Calculated properties

| formula | system | functional | remark | result |
|---|---|---|---|---|
| a-InGaZnO4 (cooling rate 270 K/ps) | O atom (bonded to 1 In, 2 Ga and 1 Zn; 3.01 Å from the defect) at an O vacancy holding one H (charge -1; as H on metal; the missing O was bonded to 2 In and 1 Ga; nearest metals In at 1.8 Å, Ga at 2.1 Å, In at 2.4 Å, In at 3.5 Å and Ga at 3.5 Å) | r2SCAN | such values missed their lab check; a learned potential made the glass; it may ionize in a larger cell; metals trap two of the electrons, and in HSE06 such forms are almost never as stable as charge +1; the sign means little, as η is near 1 | ¹⁷O quadrupolar coupling constant C_Q -1.13 MHz; EFG asymmetry parameter η 0.91 |
| α-cristobalite SiO2(101) surface with 4.9 single silanol groups per nm² | surface O atom (bonded to Si, and to Mo of the adsorbate; 0.1 Å above the adsorbate-free surface's top heavy atom) beside the adsorbed product of the step O-H* + MoOCl4 → O-MoOCl3* + HCl, coverage 0.61 × 10¹⁴ cm⁻² | r²SCAN+rVV10 | the product may have lower forms | O-Si bond distance 1.66 Å; distance from surface O to the bonded Mo atom of the adsorbate 1.84 Å |